{"formula": "carbon interstitial (C_i) in the vicinity of the SiO2–4H-SiC(11-20) interface", "case": "4.6 Å into the amorphous SiO2 from interface 2, bonded to 1 O + 1 Si at charge +2, bonded to 1 O + 2 Si at charge -2", "xc": "HSE06", "remark": "one site in one model; this method missed its lab check", "A_iso(C-13) at the site of maximum spin density, q = -1 [MHz]": 66.6}